At the r²SCAN-D4//ωB97X-D3(BJ) level, gaseous BiF2⁻ (triplet, anion of: bismuth difluoride) (remark: a ground state's spin is unsure) shows a ΔE(triplet → singlet) excluding zero-point energy of 0.14 eV.